## [VCl(OH)(H2O)4]⁺(aq), octahedral, triplet
ωB97M-V/SMD//B3LYP-D4 with no outer waters results
V IAO atomic charge: 1.39 e
IAO partial charge on coordinated Cl: -0.61 e
average intrinsic atomic orbital (IAO) charge per coordinated water molecule: 0.16 e
intrinsic atomic orbital (IAO) charge of the hydroxo ligand: -0.44 e
q_IAO(most positive H): 0.443 e
atomic spin population of vanadium: 2.00

## aqueous [VO(OH)3(H2O)]⁻, distorted trigonal bipyramidal, doublet
ωB97M-V/SMD//B3LYP-D4 with no outer waters results
V IAO atomic charge: 1.42 e
⟨q_IAO⟩ of the OH ligands: -0.59 e
IAO charge on the oxo ligand: -0.77 e
q_IAO(H2O ligand): 0.13 e
q_IAO(most positive H): 0.429 e
atomic spin population of vanadium: 1.08

## water-solvated [VOF3(H2O)2] complex, distorted octahedral, singlet
ωB97M-V/SMD//B3LYP-D4 with no outer waters results
V IAO atomic charge: 1.61 e
average IAO charge per F ligand: -0.50 e
IAO charge on the oxo ligand: -0.37 e
average intrinsic atomic orbital (IAO) charge per coordinated water molecule: 0.14 e
q_IAO(most positive H): 0.443 e

## [VO(C2H5NO2)(OH)2(H2O)2]⁺(aq), distorted octahedral, singlet, ligand bound by 1 carboxyl O, protonated at amine N; ligand, in any protonation state: glycinate
ωB97M-V/SMD//B3LYP-D4 with no outer waters results
V IAO atomic charge: 1.49 e
intrinsic atomic orbital charge on the glycinate ligand: 0.33 e
IAO charge on the oxo ligand: -0.41 e
average intrinsic atomic orbital (IAO) charge per coordinated water molecule: 0.12 e
⟨q_IAO⟩ of the OH ligands: -0.32 e
q_IAO(most positive H): 0.434 e

## [VO2(C4H4O6)(H2O)]- (solvent: water), distorted trigonal bipyramidal, singlet, ligand bound by 1 alcohol O and 1 carboxyl O, protonated at alcohol O and carboxyl O; ligand, in any protonation state: L-tartrate
ωB97M-V/SMD//B3LYP-D4 with no outer waters results
V IAO atomic charge: 1.42 e
intrinsic atomic orbital charge on the L-tartrate ligand: -1.24 e
q_IAO(H2O ligand): 0.18 e
average net charge per oxo ligand from IAO population analysis: -0.68 e
q_IAO(most positive H): 0.443 e

## [V(H2O)6]²⁺(aq), octahedral, quartet
ωB97M-V/SMD//B3LYP-D4 with no outer waters results
V IAO atomic charge: 1.17 e
average intrinsic atomic orbital (IAO) charge per coordinated water molecule: 0.14 e
q_IAO(most positive H): 0.435 e
atomic spin population of vanadium: 2.95

## aqueous [VO3(OH)]²⁻, tetrahedral, singlet
ωB97M-V/SMD//B3LYP-D4 with no outer waters results
V IAO atomic charge: 1.36 e
average net charge per oxo ligand from IAO population analysis: -0.93 e
intrinsic atomic orbital (IAO) charge of the hydroxo ligand: -0.56 e
q_IAO(most positive H): 0.388 e

## [VF(H2O)5]²⁺(aq), octahedral, triplet
ωB97M-V/SMD//B3LYP-D4 with no outer waters results
V IAO atomic charge: 1.56 e
IAO partial charge on coordinated F: -0.57 e
average intrinsic atomic orbital (IAO) charge per coordinated water molecule: 0.20 e
q_IAO(most positive H): 0.453 e
atomic spin population of vanadium: 1.96

## aqueous [VO2(C2H4NO2)(OH)]⁻, distorted trigonal bipyramidal, singlet, ligand bound by 1 amine N and 1 carboxyl O; ligand, in any protonation state: glycinate
ωB97M-V/SMD//B3LYP-D4 with no outer waters results
V IAO atomic charge: 1.39 e
intrinsic atomic orbital charge on the glycinate ligand: -0.49 e
intrinsic atomic orbital (IAO) charge of the hydroxo ligand: -0.50 e
average net charge per oxo ligand from IAO population analysis: -0.70 e
q_IAO(most positive H): 0.387 e

## [VOCl(H2O)4]⁺(aq), distorted octahedral, doublet
ωB97M-V/SMD//B3LYP-D4 with no outer waters results
V IAO atomic charge: 1.36 e
IAO partial charge on coordinated Cl: -0.58 e
average intrinsic atomic orbital (IAO) charge per coordinated water molecule: 0.17 e
IAO charge on the oxo ligand: -0.47 e
q_IAO(most positive H): 0.448 e
atomic spin population of vanadium: 1.14